Simulation summary

With rev-vdW-DF2, we obtain for atomic H adsorbed on Al/Co-terminated CoAl(110) precovered with 6.6 CO per nm² (supercell area of 0.91 nm²) a d_min(H–Co), adsorbate H to surface Co of 1.56 Å.